Simulation summary

At the r2SCAN+rVV10 level, a 4-atom Sb nanocluster on the CH3-capped Si(111) surface, one CH3 per top Si atom (lowest form found, unreacted with the surface) (remark: this method missed its lab check) shows a binding energy per atom relative to isolated adatoms (positive = bound) of 2.22 eV, a mean adsorption energy per atom relative to free atoms (positive = exothermic) of 2.37 eV and an energy to split into supported clusters of 2 and 2 atoms of 3.32 eV. At the HSE06+D3(BJ)//r2SCAN+rVV10 level, Ir_2/α-cristobalite SiO2(101) with 4.9 single Si–OH groups per nm² (lowest form found, unreacted with the surface) (remark: the same calculation in r2SCAN+rVV10 missed its lab check; may include a change of the surface itself; rests on an intact structure that is metastable against reacting with the surface) shows a binding energy per atom relative to isolated adatoms (positive = bound) of 1.43 eV and a detachment energy of one atom to an isolated adatom of 2.85 eV.